| formula | space group | case | theory | remark | result |
|---|---|---|---|---|---|
| kotoite-type Mg3(BO3)2 | - | germanium replacing boron | HSE06 | - | E(1+/1−) - E_VBM 4.71 eV; E_CBM - E(1+/1−) 2.56 eV |
| RbMoO3(IO3) | Pna21 | interstitial Rb | r²SCAN with HSE06 band edges | further charges may be stable | E(1+/0) - E_VBM 2.88 eV; E_CBM - E(1+/0) 0.88 eV |
| hexagonal Rb2S2 | No. 189 | hydrogen interstitial | r²SCAN+rVV10 with HSE06 band edges | - | E(0/1−) - E_VBM 1.33 eV; E_CBM - E(0/1−) 1.34 eV |
| Cu2O | Pn-3m | Zn on Cu's site next to Zn on Cu's site | r2SCAN | the host may rearrange around Zn_Cu–Zn_Cu(-1) | E(0/1−) - E_VBM 0.86 eV |
| rhombohedral AlF3 | - | iron interstitial | HSE06 | - | E(3+/2+) - E_VBM 1.56 eV; E_CBM - E(3+/2+) 8.96 eV; E(2+/1+) - E_VBM 6.20 eV; E_CBM - E(2+/1+) 4.33 eV; E(1+/1−) - E_VBM 9.04 eV; E_CBM - E(1+/1−) 1.48 eV |
| zinc-blende ZnS | No. 216 | zinc antisite on the sulfur site | HSE06 | - | E(2+/1+) - E_VBM 1.91 eV; E_CBM - E(2+/1+) 1.46 eV; E(1+/0) - E_VBM 2.17 eV; E_CBM - E(1+/0) 1.20 eV |
| type-II clathrate Ge | No. 227 | nitrogen substitutional, Wyckoff position 8a (0.12, 0.12, 0.12) | r²SCAN with HSE06 band edges | - | E(1+/0) - E_VBM 1.37 eV; E_CBM - E(1+/0) 0.05 eV |
| β-GeSe2 | P21/c | interstitial Se | r²SCAN+rVV10 with HSE06 band edges | further charges may be stable | E(2+/0) - E_VBM 0.28 eV; E_CBM - E(2+/0) 2.16 eV; E(0/2−) - E_VBM 2.40 eV; E_CBM - E(0/2−) 0.04 eV |